Calculated properties

Formula; Space group; Method; Result
Ca2TcAs2; Ibam, #72; DFT (r2SCAN); magnetic moment per atom 0.0 μB/atom
NaRh6SiP3; P-6m2, #187; DFT (r2SCAN); B_0 210 GPa